With HSE06, we obtain for the (11-20) surface of Li2YO6I (R-3) (7.7 Å film) a calculated E$_{g}$ (direct) of 2.689 eV.

With r2SCAN, we obtain for PtAg3 (P-6m2) a formation energy of 0.0 eV/atom.

With PBEsol+DMFT, we obtain for La$_{2}$NiO$_{6}$Ti (No. 148) (remark: not the ground state) a largest lasting magnetic moment of any d shell in the paramagnetic regime of 1.837 μB and a max. d-shell μ$_{inst}$ of 1.888 μB.

Calculations on the (010) surface of Ti2WCu4Al (P21/m) (6.7 Å film) with r2SCAN yield a work function of 3.9 eV.

With HSE06, we obtain for a thin film exposing the (110) face of GaIr$_{2}$W (~10 Å thick, outermost Ga replaced by In) an electronic density of states near the Fermi level (within about 0.2 eV) of 0.451 states/eV per atom.

Calculations on the (111) surface of Co3Ni (Pm-3m) (4.0 Å film) with rev-vdW-DF2 (remark: doubtful: it includes the strain energy of another functional's geometry) yield a surface energy per unit area of 2.4 J/m^2.

Calculations on the (001) surface of Y4PdNi (C2/c) (10.2 Å film) with r2SCAN yield a mean nearest-neighbor separation of 2.732 angstrom, an extent of the slab's atomic coordinates along the surface normal of 8.707 angstrom and a shortest interatomic distance d$_{min}$ of 2.615 angstrom.

Calculations on NbS$_{7}$Se$_{3}$Sn$_{3}$Ta (No. 8) with OFR2 (remark: doubtful: the gap is so narrow that the bands may be crossed or inverted) yield a calculated band gap E$_{g}$ of 0.1 eV.

Calculations on a Mn atom occupying a Co lattice site (Mn$_{Co}$) (site 2 of 9) in Co$_{9}$IrRu$_{4}$ (No. 156) (dopant: Mn, 2.78%) with r2SCAN yield an electronic density of states near the Fermi level (within about 0.4 eV) of 0.971 states/eV per atom, a DOS spin polarization near E$_{F}$ of -32.02 %, a total spin moment per cell of 63.09 μB and a maximum site-projected spin moment of 3.359 μB.

Calculations on a neutral vacant K site (Va$_{K}$) in As$_{3}$Cd$_{2}$KMg$_{2}$ (No. 166) (supercell size: 32 atoms, reference: pure elements) with PBEsol yield a defect formation enthalpy ΔH$_{f}$ of 2.2 eV.

Calculations on MnRbSe$_{2}$ (No. 119) with PBEsol yield a magnetic moment per atom of 1.0 Bohr magnetons per atom.

Calculations on a (101)-oriented Au$_{4}$Pt surface (No. 87) (t$_{film}$ = 6.9 Å) with PBEsol yield a surface energy per unit area of 1.4 J/m^2.

Calculations on Si substituting for P (site 3 of 4) in Ga2Al5P4As3 (R3m) (1 in 16) with HSE06 yield a calculated maximum gap around the Fermi energy of 1.617 eV and a calculated gap between the highest occupied and lowest unoccupied levels of 0.000 eV.

Calculations on Ti substituting for In in InSbF6 (C2/m) (1 in 4) with HSE06 (remark: doubtful: it relaxed to a cell whose proportions differ from the given one's by over 8%) yield a calculated maximum gap around the Fermi energy of 2.287 eV, a calculated gap between the highest occupied and lowest unoccupied levels of 2.287 eV, a total spin moment per cell of 1 μB and a maximum site-projected spin moment of 0.773 μB.

With WC, we obtain for B2 CoFe (No. 221) an electronic density of states near the Fermi level (within about 0.4 eV) of 0.872 states/eV per atom, a DOS spin polarization near E$_{F}$ of -64.07 % and a maximum site-projected spin moment of 2.799 μB. Measurements on it find an ordered moment of 2.9 μB (for Fe).

With PBEsol, we obtain for MgNb2S4 (Pnnm) a minimum optical phonon frequency ω$_{min}$ at the Γ point (imaginary modes negative) of 58.07 cm-1.